Calculated properties

optB88-vdW run on Ba3LaAg4 (110) (P4/mmm, No. 123), 8.3 Å thick film finished: computed bandgap = 0.00 eV
r²SCAN run on MgYSc (100) (P4/nmm, No. 129), 5.0 Å thick film finished: electron work function = 3.17 eV
rev-vdW-DF2 run on Nb5WC2N4 (P3m1), neutral Nb vacancy (site 4 of 5), 48-atom cell finished: electronic density of states near the Fermi level (within about 0.4 eV) = 0.276 states/eV per atom
GGA-PBEsol run on SrSiO3 (Pm-3m), Nb substituting for Si, 1 in 8 finished: cell spin magnetic moment = 1 Bohr magnetons, highest spin magnetic moment among all atomic sites = 0.502 Bohr magnetons
HSE run on InGaSSe (P2/m), Pb substituting for In, 1 in 8 (remark: doubtful: it includes the strain energy of another functional's geometry) finished: substitutional energy = 1.86 eV
SevenNet-0 (machine-learned potential) run on Li3Hg2In3SeS7 (P1) finished: heat of formation = -0.73 eV per atom
GGA-PBEsol run on Ag4Zn5Al (P4/mmm, No. 123) (remark: without LO-TO splitting) finished: maximum zone-center phonon frequency (no LO-TO splitting) = 230 cm⁻¹
HSE run on FePt2Ni8 (100) (C2/m, No. 12), 6.2 Å thick film finished: net magnetization = 1.00 μB/atom
PET-OMat-S (machine-learned potential) run on TaCrAlC (P-6m2), (11-20) surface, 6.0 Å film finished: γ_surf = 2.49 J/m2
r²SCAN run on AuAlS2 (C2/c) finished: cell length a = 14.51 Å, cell parameter along the b axis = 3.554 Å, c = 6.157 Å, interaxial angle β in the conventional cell = 107.2 °
optB88-vdW run on Y2MnSnO6 (R3, No. 146) finished: highest spin magnetic moment among all atomic sites = 4.489 Bohr magnetons
r²SCAN run on ScTe (P4/nmm), neutral Te interstitial, 32-atom cell finished: electronic density of states near the Fermi level (within about 0.4 eV) = 0.647 states/eV per atom